{"compound": "Nb5Ni", "space_group": "Cmmm, orthorhombic", "system": "+2% uniaxial deformation along [001], cell otherwise fixed", "method": "SOGGA", "calculated energy gap [eV]": 0.00}